MeOH adsorbed on W(110), with half a layer of O in threefold hollows (2×1), 0.88 intact molecules per nm² / RPBE / shortest bond from adsorbate O to surface W 2.44 Å
gas-phase reaction Hf(CH3)2Cp2 + HOSiH2OSiH2OH → Hf(OSiH2OSiH2OH)(CH3)Cp2 + CH4, second reactant: a molecular model of a pair of neighbouring silanols; surface modeled: silica / r2SCAN-D4//ωB97X-D3(BJ) (remark: not checked against measurements; a proton relay through the neighboring OH wasn't searched, and can be far lower) / activation enthalpy at 298 K (from separated reactants, singlet path) -7.0 kJ/mol